Computed values

When Si_{N} in wurtzite GaN in P63mc, no. 186 (trigonal C_3v center, charge q = -1) is calculated with r2SCAN, the mean separation of the defect's silicon atom from 4 neighbouring gallium atoms is 2.191 Å and the net spin magnetic moment is 0 μB.